{"compound": "PtGeAs", "space_group": "F-43m", "method": "DFT (LDA)", "density of states within about 0.2 eV of the Fermi level [states/eV per atom]": 0.451, "mean Fermi velocity [10⁵ m/s]": 7.839, "shear modulus (Hill average) [GPa]": 27.11, "Young's modulus (Hill average) [GPa]": 76.53, "elastic constant C11 [GPa]": 190.8, "elastic constant C12 [GPa]": 120.3}
{"compound": "NiMo", "space_group": "R-3m", "method": "DFT-PBEsol", "density of states within about 0.2 eV of the Fermi level [states/eV per atom]": 1.213, "mean Fermi velocity [10⁵ m/s]": 4.183}
{"compound": "gallium(III) sulfide", "space_group": "R-3c", "system": "constrained to the In2S3 lattice", "method": "AM05", "remark": "doubtful", "density of states within about 0.2 eV of the Fermi level [states/eV per atom]": 0.024}
{"compound": "Sn2SbVO6", "space_group": "Pmm2", "system": "constrained to the Pb2SbVO6 lattice", "method": "DFT-PBEsol", "density of states within about 0.2 eV of the Fermi level [states/eV per atom]": 0.238, "spin polarisation near the Fermi level [%]": 73.50, "largest spin moment on one atom [μB]": 1.087}
{"compound": "ordered Cd0.1Zn0.9", "space_group": "Amm2", "system": "at 2.5 GPa", "method": "DFT (LDA)", "density of states within about 0.2 eV of the Fermi level [states/eV per atom]": 0.225}
{"compound": "Cu6RhIr", "space_group": "P-6m2", "system": "+2.4% (0001) biaxial strain", "method": "DFT-PBE", "density of states within about 0.2 eV of the Fermi level [states/eV per atom]": 0.941}
{"compound": "IrMoGe2", "space_group": "P2_1", "method": "DFT (LDA)", "density of states within about 0.2 eV of the Fermi level [states/eV per atom]": 0.652}
{"compound": "MgPb", "space_group": "Pmma", "system": "+3% biaxial strain in the (001) plane, other dimensions held", "method": "DFT-PBE", "remark": "doubtful", "density of states within about 0.2 eV of the Fermi level [states/eV per atom]": 0.429, "energy relative to the unstrained cell [meV/atom]": 11.49}
{"compound": "CoAuAs", "space_group": "P-62m", "system": "at 7.5 GPa", "method": "DFT-PBE", "density of states within about 0.2 eV of the Fermi level [states/eV per atom]": 0.921, "spin polarisation near the Fermi level [%]": -57.58, "largest spin moment on one atom [μB]": 0.911}
{"compound": "Bi2Cd3", "space_group": "Pn-3m", "method": "DFT-PBE", "remark": "doubtful", "density of states within about 0.2 eV of the Fermi level [states/eV per atom]": 0.393}
{"compound": "ordered Hf0.5Ti0.5GeSi", "space_group": "F222", "system": "+1.2% (001) biaxial strain", "method": "DFT-PBE", "density of states within about 0.2 eV of the Fermi level [states/eV per atom]": 0.362, "energy relative to the unstrained cell [meV/atom]": 3.215, "mean in-plane stress, positive in tension [GPa]": 2.744}
{"compound": "HfWS2Se2", "space_group": "P3m1", "system": "constrained to the WMoS2Se2 lattice", "method": "r²SCAN+D3(BJ)", "density of states within about 0.2 eV of the Fermi level [states/eV per atom]": 0.201}
{"compound": "RuTiLa2O6", "space_group": "P4/mmm", "system": "at 2 GPa", "method": "DFT-PBEsol", "density of states within about 0.2 eV of the Fermi level [states/eV per atom]": 0.289}
{"compound": "BaAl2RuO6", "space_group": "R32", "method": "RPBE", "density of states within about 0.2 eV of the Fermi level [states/eV per atom]": 0.321}
{"compound": "Au2Bi5", "space_group": "I4/mmm", "system": "at 8 GPa", "method": "TPSS", "density of states within about 0.2 eV of the Fermi level [states/eV per atom]": 0.505}
{"compound": "BaCd2S3", "space_group": "Cmmm", "system": "at 2 GPa", "method": "DFT-PBEsol", "density of states within about 0.2 eV of the Fermi level [states/eV per atom]": 0.127}
{"compound": "L12 AuNi3", "method": "AM05", "density of states within about 0.2 eV of the Fermi level [states/eV per atom]": 1.730, "mean Fermi velocity [10⁵ m/s]": 2.126, "spin polarisation near the Fermi level [%]": -76.49, "shear modulus (Hill average) [GPa]": 76.74, "Young's modulus (Hill average) [GPa]": 204.8, "elastic constant C11 [GPa]": 257.2}
{"compound": "Ga2Zr3", "space_group": "P4/mbm", "method": "DFT-PBEsol", "density of states within about 0.2 eV of the Fermi level [states/eV per atom]": 1.078}
{"compound": "Al2LaGe2", "space_group": "P-3m1", "method": "DFT-PBEsol", "density of states within about 0.2 eV of the Fermi level [states/eV per atom]": 0.369}
{"compound": "GaCa3", "space_group": "Fm-3m", "system": "at 6 GPa", "method": "DFT-r2SCAN", "density of states within about 0.2 eV of the Fermi level [states/eV per atom]": 0.715, "mean Fermi velocity [10⁵ m/s]": 3.493}
{"compound": "GeSSe", "space_group": "P-3m1", "method": "SCAN", "density of states within about 0.2 eV of the Fermi level [states/eV per atom]": 0.157}
{"compound": "In3NAs2", "space_group": "P3m1", "method": "DFT-PBEsol", "density of states within about 0.2 eV of the Fermi level [states/eV per atom]": 0.131}
{"compound": "Co2NiSi6", "space_group": "I4/mmm", "system": "+2% uniaxial strain along [100]", "method": "BLYP", "density of states within about 0.2 eV of the Fermi level [states/eV per atom]": 0.261}
{"compound": "Ge3Si2C", "space_group": "Imm2", "system": "at 10 GPa", "method": "PBE+D3(BJ)", "density of states within about 0.2 eV of the Fermi level [states/eV per atom]": 0.098}
{"compound": "CrWN2", "space_group": "P3m1", "system": "constrained to the WMoN2 lattice", "method": "DFT (LDA)", "remark": "doubtful", "density of states within about 0.2 eV of the Fermi level [states/eV per atom]": 0.585, "mean Fermi velocity [10⁵ m/s]": 2.293}
{"compound": "InZr2C MAX phase", "system": "+2% (0001) biaxial strain, out-of-plane dimension fixed", "method": "DFT-r2SCAN", "remark": "doubtful: the average over energy may be far from the value at the Fermi level itself, and can even change the other way", "density of states within about 0.2 eV of the Fermi level [states/eV per atom]": 0.268}
{"compound": "MgAl2CGe", "space_group": "P3m1", "system": "at 6 GPa", "method": "SCAN", "density of states within about 0.2 eV of the Fermi level [states/eV per atom]": 0.133}
{"compound": "A15 V3Ge", "space_group": "Pm-3n", "system": "+3% uniaxial strain along [111]", "method": "DFT-PBEsol", "density of states within about 0.2 eV of the Fermi level [states/eV per atom]": 1.422, "energy relative to the unstrained cell [meV/atom]": 4.928, "uniaxial stress, positive in tension [GPa]": 4.529}
{"compound": "PtPdSi2", "space_group": "P2_1/m", "method": "optB88-vdW", "density of states within about 0.2 eV of the Fermi level [states/eV per atom]": 0.252}
{"compound": "dhcp aluminum", "space_group": "P6_3/mmc", "system": "at 3 GPa", "method": "DFT (LDA)", "density of states within about 0.2 eV of the Fermi level [states/eV per atom]": 0.391, "mean Fermi velocity [10⁵ m/s]": 12.92}
{"compound": "lanthanum diiodide", "system": "isolated sheet, isotropic in-plane strain of +0.8%", "method": "PBE+D3", "density of states within about 0.2 eV of the Fermi level [states/eV per atom]": 0.419, "energy relative to the unstrained cell [meV/atom]": 1.294, "mean in-plane stress, positive in tension [N/m]": 0.518}
{"compound": "ordered Hf0.5Zr0.5N", "space_group": "P4/mmm", "system": "constrained to the HfZrC2 lattice", "method": "LAK", "density of states within about 0.2 eV of the Fermi level [states/eV per atom]": 0.344, "mean Fermi velocity [10⁵ m/s]": 9.221}